DFT results

Q: What does HSE06-D3(BJ)//r2SCAN+rVV10 give for the reaction PH2* → PH* + H* (decomposition of an adsorbed fragment; the group's H moves to a surface Si atom that is bonded to its site) at the two atoms of one dimer (Si-PH2 and bare Si) on 3C-SiC(001)-2×1 with H on all other surface sites (1.52 nm² cell) (remark: not checked against measurements; the reference surface relaxed to a lower form)?
A: The reaction energy (negative = exothermic) is -0.34 eV.

Task: estimate the optB88-vdW//rev-vdW-DF2 result for the step Si₂H₆* → SiH₃SiH₂* + H* on EtCp-precovered NiSi(111) (Ni/Si termination, 1.9 EtCp nm⁻²) (1.54 nm² cell) (remark: not checked against measurements).
Answer: reaction energy relative to isolated adsorbed species, without coadsorbate interactions -1.26 eV

Q: What does HSE06-D3(BJ)//r2SCAN+rVV10 give for the etch step F(g) → F (on the site's own Sn), with the surface's Si-Si parted, and Si-F formed, and Sn-F parted (the first reaction of F• near the Sn-Si back bond of (*Si)SnF3; once the site has reacted with 2 F2; Sn in place of the reacting Si atom) on Si(100)-(2×1), with one F on each dimer atom (1.18 nm² cell) (remark: not checked against measurements)?
A: The reaction energy from the separated reactants to the product is -3.39 eV.

Q: What does r2SCAN+rVV10//rev-vdW-DF2 give for CHCHCH* dissociation to C₂H₂* + CH* on NiAl(100)-Al (remark: not checked against measurements)?
A: The reaction energy relative to isolated adsorbed species, without coadsorbate interactions is 0.42 eV.

Q: What does optB88-vdW//rev-vdW-DF2 give for Rh(hfac)(ads) + O(ads) → Rh(CF₃C(O)CC(CF₃)O)(ads) + OH(ads) on Rh(100) (hfac: hexafluoroacetylacetonate) (remark: this method puts whole depositions too far uphill; a bond is so stretched that an adsorbate may be little more than its pieces; a ligand is bound by another atom than usual)?
A: The reaction energy relative to isolated adsorbed species, without coadsorbate interactions is -0.12 eV.

Task: estimate the r2SCAN on r2SCAN+rVV10 geometries result for the reaction Si-CH3 + CH3OH → Si-OCH3 + CH4 of one molecule with one Si-CH3 bond in methylated silica glass (SiCOH) with three Si atoms per methyl group (simulation cell Si₃₀C₁₀O₅₅H₃₀) (lowest found in a search over such bonds) (remark: the same calculation in r2SCAN+rVV10 missed its lab check on reaction energies; the glass is a bond-switching model).
Answer: overall reaction energy from the separated molecule and glass to the reacted glass and gaseous by-product (negative if exothermic) -1.34 eV

Q: What does optB88-vdW//rev-vdW-DF2 give for the surface dissociation step SiF₂N(CH₃)₂* + * → SiFN(CH₃)₂* + F* on Si/Ti-terminated Ti₅Si₃(0001) (remark: not checked against measurements; the program warned about an electronic state)?
A: The reaction energy relative to isolated adsorbed species, without coadsorbate interactions is -0.93 eV.

Q: What does rev-vdW-DF2//r2SCAN+rVV10 give for the reaction SiMe3Cl → SiMe3* + Cl* (dissociative adsorption) on bare m-HfO₂(1̄11) (1.31 nm² cell) (remark: not checked against measurements; the product has a lower form)?
A: The reaction energy relative to the separated reactants is -1.86 eV.

Q: What does rev-vdW-DF2 give for the reaction CH2C* → CHC* + H* on Al/Cu-terminated η2-CuAl(001) (axes b < c < a) (remark: not checked against measurements)?
A: The reaction energy relative to isolated adsorbed species, without coadsorbate interactions is 0.54 eV.

Task: estimate the r2SCAN on r2SCAN+rVV10 geometries result for the reaction La-O + H2O → La-OH + H-O of one molecule with one La-O bond in La₂O₃ in the amorphous state (at one 2.34 Å bond picked as typical, with the attacked La bonded to 7 O, and the leaving O to 4 La at angles of 96°, 102° and 102° to the bond) (remark: the same calculation in r2SCAN+rVV10 missed its lab check on reaction energies; a learned potential made the glass; other bonds change too; the search is unsure in glasses with a metal; the attacked bond doesn't fully break; the search may have missed a lower form).
Answer: energy change on reaction, starting from the free gas and the gas-free glass (negative when favoured) -0.25 eV

Task: estimate the r2SCAN+rVV10//rev-vdW-DF2 result for the reaction CCCHCO* → CHCC* + CO* on Ir(100) (remark: not checked against measurements).
Answer: reaction energy relative to isolated adsorbed species, without coadsorbate interactions -0.45 eV

Q: What does r2SCAN+rVV10//rev-vdW-DF2 give for AlH(CH₃)₂* → AlH(CH₃)* + CH₃* on CH₃-precovered (7.8 nm⁻²) Al/Ir-terminated IrAl(110) (1.02 nm² cell) (remark: this method puts whole depositions too far uphill; an adsorbed state may be short-lived; the surface itself rearranges; the layer rearranges into a higher form than its reference, and a lower one may exist)?
A: The reaction energy relative to isolated adsorbed species, without coadsorbate interactions is -0.10 eV.

Task: estimate the optB88-vdW//rev-vdW-DF2 result for SiH₃CH₃* → SiH₂CH₃* + H* on NiSi₂(111), Si-terminated, 1.7 PF₃ nm⁻² precoverage (1.15 nm² cell) (remark: not checked against measurements; an adsorbed state may be short-lived).
Answer: reaction energy relative to isolated adsorbed species, without coadsorbate interactions -0.79 eV

Q: What does optB88-vdW//rev-vdW-DF2 give for SiF₂N(CH₃)₂* dissociation to N(CH₃)₂* and SiF₂* on the Si termination of ZrSi₂(021) (c < a < b setting) (remark: not checked against measurements)?
A: The reaction energy relative to isolated adsorbed species, without coadsorbate interactions is -0.32 eV.

Q: What does HSE06-D3(BJ)//r2SCAN+rVV10 give for the reaction O-H* + O-SiMe2Cl* → (O)2SiMe2* + HCl (later ligand exchange; following O-H* + SiMe2Cl2 → O-SiMe2Cl* + HCl; the grafted Si is bonded to one O of the surface) on amorphous SiO2 with 4.1 OH per nm² (1.45 nm² cell) (remark: not checked against measurements; one patch of a glass that a learned potential made)?
A: The E_rxn to fully separated products is 0.64 eV, the ΔEr to the adsorbed product state, prior to desorption is 0.32 eV and the desorption energy of the gaseous product is 0.33 eV.

Q: What does rev-vdW-DF2 give for the reaction Hf(cyclo[CCHCHCHCH])Cp(NH)Cl* → Hf(cyclo[CCHCHCHCH])Cp(NH)* + Cl* on Hf/N-terminated HfN(100) (remark: this method puts whole depositions too far uphill)?
A: The reaction energy relative to isolated adsorbed species, without coadsorbate interactions is -0.43 eV.

Q: What does RPBE//r2SCAN+rVV10 give for the etch step *RuO2 + *F → RuO2F(g) (the Ru is an adatom, and takes F from the terrace) on Ru(101̄0) at a terrace loading of 9.8 F/nm² (0.92 nm² cell) (remark: not checked against measurements; its electronic state is in doubt; r2SCAN+rVV10's magnetism here may be an artefact)?
A: The reaction energy with the products still adsorbed is -0.01 eV and the ΔEr to the lowest-energy adsorbed product found is -0.69 eV.

Q: What does r2SCAN+rVV10//rev-vdW-DF2 give for SiH₂Cl₂* → SiH₂Cl* + Cl* on TaSi₂(101̄2), Si-terminated, 3.9 N(CH₃)₂ nm⁻² precoverage (1.53 nm² cell) (remark: not checked against measurements; an adsorbed state may be short-lived; it may split as it lands; the layer rearranges into a higher form than its reference, and a lower one may exist)?
A: The reaction energy relative to isolated adsorbed species, without coadsorbate interactions is -0.51 eV.

Q: What does PBE0-D3(BJ) on r2SCAN+rVV10 geometries give for the reaction Si-OH + HBr → Si-Br + H2O of one molecule with one Si-OH bond in amorphous SiO2 with one OH group to six Si (modelled as Si36O75H6) (mean over 3 typical bonds) (remark: the same calculation in r2SCAN+rVV10 missed its lab check on reaction energies; the glass is a bond-switching model; at some sites it includes a lasting rearrangement of the glass)?
A: The overall reaction energy from the separated molecule and glass to the reacted glass and gaseous by-product (negative if exothermic) is 0.42 eV.

Q: What does RPBE//rev-vdW-DF2 give for the dissociation SiH₂I₂* → SiHI₂* + H* on the Ni-terminated δ-Ni₂Si(100) surface (axis setting b < a < c) precovered with 22.9 Ni atoms per nm² (1.05 nm² cell) (remark: not checked against measurements; it may split as it lands; an adsorbed state may be short-lived)?
A: The reaction energy relative to isolated adsorbed species, without coadsorbate interactions is -1.81 eV.

Task: estimate the rev-vdW-DF2 on r2SCAN+rVV10 geometries result for the reaction B-N + HCl → B-Cl + H-N of one molecule with one B-N bond in sp²-hybridized amorphous BN (at one 1.47 Å bond picked as typical, with the attacked B bonded to 3 N, and the leaving N to 3 B at angles of 110° and 122° to the bond) (remark: the same calculation in r2SCAN+rVV10 missed its lab check on reaction energies; the glass is a bond-switching model; the molecule splits at another bond first).
Answer: energy change on reaction, starting from the free gas and the gas-free glass (negative when favoured) -0.19 eV

Q: What does optB88-vdW//rev-vdW-DF2 give for bond scission in Mo(NH₃)P(PF₃)₃* to give MoP(PF₃)₃* and NH₃* on a β-Mo₂N(001) slab terminated by Mo and N atoms (remark: this method puts whole depositions too far uphill; the program warned about an electronic state)?
A: The reaction energy relative to isolated adsorbed species, without coadsorbate interactions is -0.96 eV.

Q: What does RPBE//rev-vdW-DF2 give for the elementary step CH₃OH* + Cl* ⟶ CH₃O* + HCl* on Cl-precovered Mo(110) at 5.3 Cl per nm² (1.12 nm² cell) (remark: not checked against measurements; the layer rearranges into a higher form than its reference, and a lower one may exist; an adsorbed state may be short-lived)?
A: The reaction energy relative to isolated adsorbed species, without coadsorbate interactions is 0.79 eV.

Q: What does rev-vdW-DF2 give for SiHCl₃* scission to SiHCl₂* + Cl* on Si-terminated PtSi (011) (axis convention b < a < c) precovered by 17.7 Pt nm⁻² (1.58 nm² cell) (remark: not checked against measurements; an adsorbed state may be short-lived; it may split as it lands)?
A: The reaction energy relative to isolated adsorbed species, without coadsorbate interactions is -0.85 eV.

Q: What does optB88-vdW//rev-vdW-DF2 give for the elementary step *PF → *F + *P on Pt(111) (remark: not checked against measurements)?
A: The reaction energy relative to isolated adsorbed species, without coadsorbate interactions is 1.11 eV.

Q: What does RPBE//rev-vdW-DF2 give for the reaction SiHCl₃* → SiHCl₂* + Cl* on Si-terminated CoSi₂(111) precovered with 3.4 (EtCp) per nm² (1.49 nm² cell) (remark: not checked against measurements; the layer rearranges into a lower form than its reference; the layer has a lower arrangement that the search missed)?
A: The reaction energy relative to isolated adsorbed species, without coadsorbate interactions is 1.06 eV.

Q: What does r2SCAN+rVV10 give for the etch step COF2(g) → COF (on 1 O and 2 Sr) + F (on 3 Sr and 1 Ti), with the surface's Ti-O, Sr-O and Sr-O parted (COF2 breaking its C-F bond) on SrO termination of the clean tetragonal SrTiO₃(001) surface (1.21 nm² cell) (remark: not checked against measurements)?
A: The reaction energy from the separated reactants to the product is -4.07 eV.

Q: What does optB88-vdW//rev-vdW-DF2 give for dissociation of Al(CH₃CH(CH₂)CH₃)3* into Al(CH₃CH(CH₂)CH₃)2* and CH₃CH(CH₂)CH₃* on Al-terminated RuAl(100) (remark: this method puts whole depositions too far uphill)?
A: The reaction energy relative to isolated adsorbed species, without coadsorbate interactions is 0.06 eV.

Task: estimate the rev-vdW-DF2//r2SCAN+rVV10 result for the etch step (*N)2(*NH)Ge(NH2) + HCl(g) → (*N)2(*NH)GeCl + NH3(g) (HCl replacing NH2; Ge in place of the reacting Si atom) on β-Si₃N₄(0001) with NH₂ and NH coverages of 6.0 and 6.0 nm⁻² (1.50 nm² cell) (remark: not checked against measurements).
Answer: energy of the separated products relative to the separated reactants -0.65 eV, E(adsorbed products) − E(separated reactants) -0.90 eV and desorption energy of the gas-phase product 0.25 eV

Q: What does r2SCAN+rVV10//rev-vdW-DF2 give for the reaction chd* → cyclo[CH2CHCHCHCHCH]* + H* on Si/Ti-terminated C54-TiSi2(131) (axes a < b < c) (chd: 1,3-cyclohexadiene) (remark: not checked against measurements)?
A: The reaction energy relative to isolated adsorbed species, without coadsorbate interactions is 0.16 eV.

Task: estimate the rev-vdW-DF2//r2SCAN+rVV10 result for the etch step HF(g) → F (on 1 Zn) + H (on 1 S), with the surface's Zn-S parted (HF splitting its H-F bond, starting over Zn and S) on sphalerite-type ZnS(110), clean surface (1.22 nm² cell) (remark: not checked against measurements; the product is barely a minimum).
Answer: reaction energy from the separated reactants to the product 0.32 eV

Q: What does rev-vdW-DF2 on r2SCAN+rVV10 geometries give for the reaction Si-O + HF → Si-F + H-O of one molecule with one Si-O bond in Y₂Si₂O₇ in the amorphous state (at one 1.61 Å bond picked for a low transition state, with the attacked Si bonded to 4 O, and the leaving O to 1 Si and 2 Y at angles of 88° and 141° to the bond) (remark: the same calculation in r2SCAN+rVV10 missed its lab check on reaction energies; a learned potential made the glass; other bonds change too; the search is unsure in glasses with a metal; the molecule splits at another bond first; the attacked bond doesn't fully break)?
A: The energy change on reaction, starting from the free gas and the gas-free glass (negative when favoured) is -0.34 eV.